Simulation summary

4H-SiC, silicon-site cobalt, 4H polytype, charge -2, spin 3/2, on the hexagonal site of Si, about C3v symmetry, nucleus: C with 4 Si at 1.87 to 1.91 Å, 4.78 Å from the atom with the most spin, mean of 3 alike by DD-PBE0 on HSE06 geometries -> isotropic ¹³C hyperfine coupling a 1.72 MHz, axial ¹³C hyperfine coupling b (A∥ = a + 2b) 0.26 MHz, net spin on the atom (in its Voronoi cell) 0.004 electrons